First-principles data

crystal & case & method & remark & average ICOHP of the H-Cu bonds for added H coordinated to 3 Cu [eV] & mean H-Cu bond order (ICOBI) for added H bonded to 3 Cu \\
\hline
H-covered Cu(100) at a coverage of 23.7 H atoms/nm², starting from the clean surface & 1.01 nm² cell & r²SCAN+rVV10 & a rebuilt layer, which a real surface needn't reach; from a provisional projection & -1.33 & 0.16 \\